r2SCAN+rVV10 gives the band of the antisymmetric Si-O stretch of O bonded to two Si (the lower in wavenumber of 2 such; one mode per cell) at the reacting site after the step O-H* + O-SiMe2(NMe2)* → (O)2SiMe2* + HNMe2 (earlier: SiMe2(NMe2)2 binds at O-H and loses NMe2 as HNMe2) on a-SiO₂ (4.1 OH/nm²) (supercell cross-section 1.5 nm²) (remark: such values missed their lab check in r2SCAN+rVV10; one small patch, and a learned potential made the glass; the product may have lower forms) a ν̃_harm of 950 cm⁻¹ and a harmonic frequency of the deuterated isotopologue (D replacing H) of 954 cm⁻¹.